First-principles data

formula & space group & theory & net magnetization [μB per atom] \\
\hline
Rb2CuNbTe4 & Pca21 & r2SCAN meta-GGA & 0.00 \\
PdSnTe & P213 & r2SCAN+rVV10 & 0.00 \\
TaNbMoSi6 & C222 & r2SCAN meta-GGA & 0.00 \\
Si3As & C2/m & r2SCAN0 & 0.00 \\